DFT results

When Sn (space group Pm-3m) is calculated with vdW-DF-cx, the DOS near E_F (about ±0.2 eV) is 0.573 states/eV per atom, the average electron speed at the Fermi level is 13.26 10⁵ m/s, the Voigt–Reuss–Hill shear modulus is 15.70 GPa, the Hill-averaged Young's modulus is 42.98 GPa, the C11 is 126.3 GPa and the C12 is 18.50 GPa. Experiment gives Sn (I41/amd) a shear modulus of 19 GPa (single crystal) and a Young's modulus of 45 GPa (approximate).
We ran rev-vdW-DF2 on NbPBr (space group P-6m2) (+0.75% biaxial strain in the (0001) plane) (remark: doubtful) and found that its DOS near E_F (about ±0.2 eV) is 0.423 states/eV per atom.
When TiNbO4 (space group R-3m) is calculated with DFT (PBEsol), the DOS near E_F (about ±0.2 eV) is 0.623 states/eV per atom, the spin polarization near E_F is 92.10 % and the largest on-site spin moment is 0.360 μ_B.
When CaAl2Ge2 (space group P-3m1) (on the lattice of CaAl2Si2) is calculated with DFT (PBE), the DOS near E_F (about ±0.2 eV) is 0.115 states/eV per atom.
We ran LAK on Ge (space group Pm-3m) (at 10 GPa) and found that its DOS near E_F (about ±0.2 eV) is 0.404 states/eV per atom and its average electron speed at the Fermi level is 15.06 10⁵ m/s.
We ran DFT (r2SCAN) on NaHgBr2 (space group R-3m) and found that its DOS near E_F (about ±0.2 eV) is 0.993 states/eV per atom and its average electron speed at the Fermi level is 1.789 10⁵ m/s.
We ran DFT (PBEsol) on Mo3Ir (space group Pm-3n) (biaxially strained by +2.4% in the (001) plane, cell otherwise fixed) and found that its DOS near E_F (about ±0.2 eV) is 1.257 states/eV per atom, its strain energy is 36.90 meV/atom and its average in-plane normal stress (+ tensile, − compressive) is 15.27 GPa.
We ran DFT (PBEsol) on LaTe (space group Fm-3m) (on the lattice of CeTe) and found that its DOS near E_F (about ±0.2 eV) is 0.617 states/eV per atom and its average electron speed at the Fermi level is 7.109 10⁵ m/s.
When rutile NbO2 (space group P42/mnm) (12 GPa) is calculated with DFT (r2SCAN), the DOS near E_F (about ±0.2 eV) is 0.417 states/eV per atom.
When AuCu3Sn4 (space group P2/m) (ε_[100] = +1.5%, uniaxial) is calculated with DFT (PBEsol) (remark: doubtful: the k-mesh, or the interpolation on it, may be too coarse), the DOS near E_F (about ±0.2 eV) is 0.331 states/eV per atom.
When ordered NiSi0.25Ge0.75 (space group Pm) ([001]–[010] shear strain: +3.6%) is calculated with r2SCAN+rVV10, the DOS near E_F (about ±0.2 eV) is 0.280 states/eV per atom.
When Li2TaO2 (space group P-3m1) ([010]–[100] shear strain: +4.5%) is calculated with SCAN (remark: doubtful), the DOS near E_F (about ±0.2 eV) is 0.134 states/eV per atom.